DFT-PBEsol gives the (11-20) surface plane of rhombohedral CaZnPH (space group R-3m, #166) (d_slab = 4.0 Å) an E_vac − E_VBM of 4.40 eV.